We ran HSE06 (relaxed in HSE06) on O at an interstitial site in amorphous In-Ga-Zn oxide (In:Ga:Zn = 1:3:6 at. ratio) (at a site where it rests at charge 0 as a peroxide ion, with O bonded to Ga at 1.95 Å, Zn at 2.00 Å, Zn at 2.23 Å, and O bonded to In at 2.31 Å, In at 2.36 Å, Fermi level at the conduction band minimum, against ½O2) (remark: a learned potential made the glass; not checked against measurements, and a related check on crystals missed; one site in one model) and found that its formation energy (charge 0) is 1.18 eV and its formation energy (charge -1) is 0.35 eV.

When an isolated surface vacancy on fcc-Ir(311) (ideal cut) is calculated with DFT (PBEsol) (remark: not checked against measurements), the formation energy (against the bulk) is 0.65 eV.

We ran r²SCAN+rVV10//rev-vdW-DF2 on the CH2CHC(O)CHCHCHC adsorbate on Rh(111) (remark: the same calculation in rev-vdW-DF2 missed its lab check; the slab's lower magnetic state isn't used) and found that its formation energy (against CH4(g), H2O(g) and H2(g)) is 6.80 eV.

When Mo((CH3)3CN)2(N(CH3)2) adsorbed on Mo(111) is calculated with optB88-vdW//rev-vdW-DF2 (remark: the same calculation in rev-vdW-DF2 missed its lab check), the formation energy (against Mo(s), CH4(g), NH3(g) and H2(g)) is 3.11 eV.